[scalar-relativistic ωB97M-V] pair of neutral Cr and Bi atoms in vacuum, lowest-lying state found, measured from the free-atom dissociation limit (remark: not checked against measurements; lacks spin-orbit coupling, which matters here): pair interaction energy at an interatomic distance of 1.1 Å = 133.8 eV, pair interaction energy at an interatomic distance of 1.2 Å = 89.89 eV, pair interaction energy at an interatomic distance of 1.3 Å = 59.60 eV, pair interaction energy at an interatomic distance of 1.4 Å = 39.77 eV, pair interaction energy at an interatomic distance of 1.5 Å = 26.44 eV, pair interaction energy at an interatomic distance of 1.6 Å = 17.26 eV
[DD-r2SCAN] alpha-quartz SiO2 (P3_221, no. 154), substitutional B on the Si site, lowest-energy configuration for each charge state (remark: the supercell may bias an open shell's anisotropy; not checked against measurements): minimum principal component of the elastic dipole tensor for q = 0 (positive = expansive) = -3.8 eV, second-largest principal component of the elastic dipole tensor for charge state 0 (positive if the defect expands the lattice) = -2.8 eV, highest principal component of the elastic dipole tensor, P_max (charge state 0, positive for expansion of the host) = 2.4 eV
[HISS] O vacancy near the interface of SiO2 on Si0.75Ge0.25(001) strained to Si, 0.9 Å into the Si0.75Ge0.25 from interface 1, total charge 0, reaction: Si-Si + HF → Si-F + H-Si (remark: one path at one site in one model; not checked against measurements): Ea,rev = 2.66 eV
[harmonic transition-state theory on r2SCAN+rVV10//rev-vdW-DF2] Al(CH3)2Cl + TaBr5 → Al(CH3)2BrCl + TaBr4 reaction with all species adsorbed on Al-terminated Al3Ta(110) (remark: the same calculation in rev-vdW-DF2 missed its lab check on barriers; further bonds break past the saddle): 200 °C forward rate constant per site at unit coverages, log10(k/s⁻¹) = 2.0, 300 °C forward rate constant per site at unit coverages, log10(k/s⁻¹) = 3.8, 400 °C forward rate constant per site at unit coverages, log10(k/s⁻¹) = 5.1, log₁₀(k_−1/s⁻¹), reverse step, per site with θ = 1 for each reacting adsorbate, T = 300 °C = -2.3
[r2SCAN+rVV10] amorphous HfO2 film surface carrying 6.7 fluorine atoms per nm², reaction Hf* + F* + HNMe2(g) → Hf(NMe2)* + HF(g) at a top Hf atom (originally bonded to 5 F and 1 O), surface unit cell of 1.19 nm² (remark: not checked against measurements; one patch of a glass that a learned potential made; the surface is metastable, as it has a lower form): ΔE of ligand uptake = 0.78 eV
[transition-state theory on PBE0-D3(BJ)] gas-phase reaction BCl3 + HF → BFCl2 + HCl (remark: not checked against measurements; the barrier from the reactants' complex may be much higher): log10 k_eff (s⁻¹) per molecule at 100 Pa co-reactant pressure and 200 °C = -3.1, log10 k_eff (s⁻¹) per molecule at 100 Pa co-reactant pressure and 300 °C = -1.9, log10 k_eff (s⁻¹) per molecule at 100 Pa co-reactant pressure and 400 °C = -1.2
[optB88-vdW//rev-vdW-DF2] adsorbed cyclo-CCCH(O)CHCHCH on the (211) surface of rhodium (remark: the same calculation in rev-vdW-DF2 missed its lab check): formation energy (gas-phase references: H2O, CH4, H2) = 6.20 eV
[r2SCAN+rVV10] NbCl5 on the bare (001) surface of TiSi2 in the C54 structure, molecular adsorbate, areal density 0.64 nm⁻² (remark: the thin slab distorts; the surface is metastable, as it has a lower form): E_def(surface) = 0.55 eV, deformation energy of the adsorbate = 3.66 eV, E_int between the deformed adsorbate and surface = -10.01 eV, nonlocal vdW term of the adsorption energy = -0.68 eV, change in vibrational zero-point energy (ZPE) due to adsorption = 0.01 eV, ω_max of the adsorbate (harmonic) = 418 cm-1
[ωB97M-V//ωB97X-D3(BJ)] gaseous Hf(SMe)3, name: tris(methanethiolato)hafnium (remark: not checked against measurements): AIE (cation rearranges) = 6.16 eV
[HSE06] diamond-cubic Ge (Fd-3m, no. 227), O-vacancy pair (O_i–V_Ge), at the measured lattice, charge -1, spin 1/2, about Cs symmetry, nucleus: O with 2 Ge at 1.84 Å, part of the defect, 2.89 Å from the atom with the most spin (remark: probably depends on the cell's size; sensitive to the k-mesh; rough, as it's sensitive to the k-mesh): smallest-magnitude principal value of the ¹⁷O hyperfine tensor = -0.56 MHz, ¹⁷O principal hyperfine coupling constant (middle by magnitude) = -1.81 MHz, principal component of A(¹⁷O) with the largest absolute value = -10.9 MHz, core-polarization contribution to the ¹⁷O isotropic hyperfine coupling constant = 3.22 MHz
[ωB97M-V/C-PCM//B3LYP-D4] aqueous cleavage of the Sn-O bond of Sn(CH3)(OH)2-OSn(OH)2CH3 (a cluster model of a tin-oxo resist) by HO2⁻ (keeping its O-O bond), extra explicit waters: 3, etchant: 1 M, path: new group binds to the metal first (remark: this method missed its lab check; includes the metal's uptake of water; the metal may hold too few waters; forms with a further bridge, which can be much lower, were left out): Gibbs free energy of the reactant complex relative to the separated reactants at 25 °C = -53.5 kJ/mol, G(TS1) − G(separated reactants) for Sn–O formation at 25 °C = -38.9 kJ/mol, Gibbs energy change at 25 °C from the separated reactants to the first intermediate (bond uncleaved, metal bearing a new group other than water) = -53.3 kJ/mol, Gibbs energy ΔG at 25 °C of transition state 2 (2 hydrogen transfers) referenced to infinitely separated reactants = -35.1 kJ/mol, Gibbs free energy change at 25 °C from the separated reactants to the second intermediate, with the bond intact and a new non-water ligand on the metal center = -67.8 kJ/mol, ΔG(separated reactants → product complex) at 25 °C = -42.4 kJ/mol
[B2GP-PLYP-D3(BJ)//ωB97X-D3(BJ)] gaseous CaCl2, name: calcium dichloride (remark: not checked against measurements): IE_v = 10.65 eV, adiabatic ionization energy = 9.71 eV, EA (vertical) = 0.83 eV, adiabatic electron affinity = 1.09 eV, vertical detachment energy (VDE) of the anion = 1.33 eV
[r2SCAN on HSE06 geometries] wurtzite GaN (P63mc), vacancy of N, charge +2, spin 1/2, about C3v symmetry, nucleus: Ga with 3 N at 1.88 Å, 3.58 Å from the atom with the most spin (remark: this charge is never the stable one; rough, as it's sensitive to the k-mesh; the isotropic part lacks core polarization; in a test radical the isotropic part was over 25% off the all-electron value): isotropic hf interaction constant a of ⁶⁹Ga = -8.77 MHz, axial hyperfine coupling constant b of ⁶⁹Ga (with A∥ = a + 2b) = 18.0 MHz
[RPBE on rescaled r2SCAN geometries] Ru (P63/mmc), free-standing 3.05 nm thick (10-10) film, 26 atomic layers, both faces Ru-terminated and cut 0.78 Å above the next layer (remark: functionals differ widely on its moments): highest atom-resolved magnetic moment = 0.25 μB, min. on-site moment μ_min (negative if antiparallel to μ_max) = -0.01 μB, net magnetic moment per 26-atom cell (sum of atomic moments) = 0.62 μB
[a collision-limit estimate on ωB97M(2)//PBE0-D3(BJ)] gas-phase reaction [Y(nPr)3]2 → 2 Y(nPr)3 (remark: not checked against measurements): log10 of an upper bound on the high-pressure rate constant in s⁻¹ at 200 °C = -3.3, log10 of an upper bound on the high-pressure rate constant in s⁻¹ at 300 °C = 0.6, log10 of an upper bound on the high-pressure rate constant in s⁻¹ at 400 °C = 3.4
[PBEsol on HSE06 geometries] 4H-SiC (P6_3mc, no. 186), H-Cl pair (H_i–Cl_C), 4H polytype, charge +1, spin 1/2, on the quasi-cubic site of C, about C1 symmetry, nucleus: H with 1 Si at 1.47 Å, part of the defect, 5.31 Å from the atom with the most spin: A_iso(¹H) = 7.06 MHz, axial component b of the ¹H hyperfine tensor (with A∥ = a + 2b) = 0.29 MHz, site spin magnetisation (Voronoi-cell integration) = 0.003 electrons
[HSE06 on r2SCAN geometries] a-GaZnO (Ga:Zn = 1:5), O atom (bonded to 1 Ga and 3 Zn; 2.99 Å from the defect) at an O vacancy (charge 0; the missing O was bonded to 2 Ga and 1 Zn; nearest metals Ga at 1.4 Å, Ga at 1.6 Å, Zn at 1.7 Å, Zn at 3.3 Å and Zn at 3.4 Å) (remark: such values missed their lab check; a learned potential made the glass; the sign means little, as η is near 1): ¹⁷O C_Q = -1.86 MHz
[ωB97M-V//ωB97X-D3(BJ)] the gas-phase dissociative electron attachment e⁻ + Te(SMe)2 → Te(SMe) + SMe⁻ (remark: not checked against measurements): Eth (thermochemical, 0 K) = 0.30 eV
[r2SCAN on HSE06 geometries] Si-I, N-C pair (N_i–C_Si), charge 0, spin 1/2, about C1 symmetry, nucleus: Si with 1 N at 1.73 Å, 1 C at 1.91 Å and 1 Si at 2.37 Å, with the most spin (remark: the isotropic part lacks core polarization): A_iso(²⁹Si) = -270 MHz, axial spin-dipolar term b of the ²⁹Si A-tensor (A∥ = a_iso + 2b) = -47.4 MHz
[r2SCAN] amorphous phase of In-Ga-Zn-O with 1:1:4 cation stoichiometry, O atom (bonded to 1 In, 1 Ga and 2 Zn; 3.17 Å from the defect) at an O vacancy holding one H (charge -1; as H on metal; the missing O was bonded to 1 In and 2 Zn; nearest metals Zn at 1.9 Å, Zn at 1.9 Å, In at 2.5 Å, Zn at 3.0 Å and Ga at 3.1 Å) (remark: such values missed their lab check; a learned potential made the glass; metals trap two of the electrons, and in HSE06 such forms are almost never as stable as charge +1; includes a lasting rearrangement of the glass): ¹⁷O C_Q = -2.11 MHz, asymmetry ηQ of the quadrupole coupling tensor = 0.55
[PBEsol] Mn at the coincidence interface of Cu(111) with Ta-terminated WC-type TaN(0001), one solute atom per 0.66 nm², matched at 4:3 surface cells, rotated by 30°, TaN strained by -0.6% and -0.6% (remark: the same calculation in r2SCAN missed its lab check; an idealized interface, with no sites tried inside the TaN; the conductor would break within itself first): effect of solute on work of separation, per solute atom, Rice-Wang (positive = cohesion-enhancing, negative = embrittling), Cu-side fracture surface carrying the solute = 0.10 eV
[PBE0-D3(BJ)//ωB97X-D3(BJ)] gas-phase dissociative electron attachment e⁻ + SiH3(OSiMe3) → SiH3⁻ + OSiMe3 (remark: not checked against measurements): Eth (thermochemical, 0 K) = 3.92 eV
[HSE06 on r2SCAN geometries] a-GaZnO (Ga:Zn = 2:1), Zn atom (bonded to 5 O; 2.55 Å from the defect) at interstitial H (charge +1; as a hydroxyl; nearest metals Ga at 2.4 Å, Zn at 2.5 Å, Zn at 2.5 Å, Ga at 2.7 Å and Ga at 2.8 Å) (remark: such values missed their lab check; a learned potential made the glass): QCC C_Q for Zn-67 = -27.8 MHz
[r2SCAN] amorphous InGaZnO4 of low density (5.53 g/cm³), Zn atom (bonded to 4 O; 3.58 Å from the defect) at an O vacancy holding one H (charge +1; as H on metal; the missing O was bonded to 2 In and 1 Ga; nearest metals Ga at 2.0 Å, In at 2.1 Å, In at 2.7 Å, Ga at 3.0 Å and Zn at 3.3 Å) (remark: not checked against measurements; a learned potential made the glass; without the cell's charged background, about 0.2 eV higher per unit of positive charge; with the core hole its sign may differ): initial-state Zn 1s core-level shift (CLS) from the mean Zn binding energy in the defect-free film = 0.11 eV, initial-state ΔBE(Zn 1s) vs. the same atom without the defect = -0.01 eV
[PBEsol] Al adatom on Al/Nb-terminated D022 Al3Nb(112), ideal truncation of the bulk crystal (remark: the same calculation in r2SCAN missed its lab check on pure metals' adatoms; uses lower magnetic states in which it wasn't relaxed): diffusion barrier Em along [11-1] = 0.21 eV, diffusion activation energy Q = E_f + Em along [11-1], stoichiometric crystal at 300 °C = 1.02 eV, hopping barrier across [11-1] = 0.30 eV, ΔEf + ΔEm for diffusive transport perpendicular to [11-1], stoichiometric crystal at 300 °C = 1.10 eV
[RPBE//rev-vdW-DF2] Ni(CH3CH(CH3)NCHCHNC(CH3)CH3) adsorbed on Ni/Si-terminated NiSi(111) (remark: the same calculation in rev-vdW-DF2 missed its lab check): ΔE_form (ref. Ni(s), CH4(g), NH3(g), H2(g)) = 8.88 eV
[HSE06] β-Si3N4 (P6_3/m, no. 176), substitutional Au on the Si site, charge +1, spin 1, about C1 symmetry, nucleus: Si with 4 N at 1.70 to 1.77 Å, 1.77 Å from the atom with the most spin: site spin magnetisation (Voronoi-cell integration) = 0.002 electrons, PAW-sphere s spin population of the atom = -0.002 electrons, p contribution to the site's PAW-sphere spin magnetisation = -0.005 electrons, d-projected spin magnetization within the atom's PAW sphere = 0.004 electrons
[r2SCAN] (11-24)[1-100] symmetric tilt grain boundary of hcp Zr (remark: this method missed its lab check; a lower structure may exist; may depend on the cell's size): grain-boundary energy γGB = 0.494 J m-2, excess volume per area, ΔV/A = 0.17 angstrom
[r2SCAN with HSE06 band edges] ScAl7N8 (Cm, no. 8), substitutional W on the Sc site, ordered alloy, chemical potentials referenced to the elemental phases (remark: not checked against measurements): formation energy for EF in the middle of the band gap = 4.79 eV, favored charge state for the Fermi level at the gap center = 1 e
[HSE06 on r2SCAN+rVV10 geometries] Si impurity replacing Hf at the 180° DW on (110) in the polar o-phase (Pca2_1) of Hf0.5Zr0.5O2, with the tetragonal pattern reversed and the polar layers in register, cations ordered in planes that alternate along c, charge 0, defect at (0, 0, 0) of the non-polar parent's cell, one defect per 74 Å² of wall (remark: not checked against measurements): absolute domain-to-domain energy difference of the defect = 0.001 eV
[HSE06 on r2SCAN geometries] a-InGaO (In:Ga = 3:1), O atom (bonded to 3 In and 1 Ga; 3.26 Å from the defect) at an O vacancy (charge 0; the missing O was bonded to 2 In and 1 Ga; nearest metals Ga at 1.6 Å, In at 2.2 Å, In at 2.6 Å, Ga at 3.0 Å and In at 3.6 Å) (remark: such values missed their lab check; a learned potential made the glass): ¹⁷O C_Q = 4.72 MHz
[ωB97M-V//r2SCAN+rVV10] SOCl2 adsorbed on single-layer MoS2 without a substrate, molecular adsorbate, areal density 0.72 nm⁻² (remark: not checked against measurements): adsorption energy (negative if bound) = -0.41 eV